{"compound": "cubic Cu3RuSc4", "space_group": "Im-3m", "method": "PBEsol", "bulk modulus [GPa]": 112}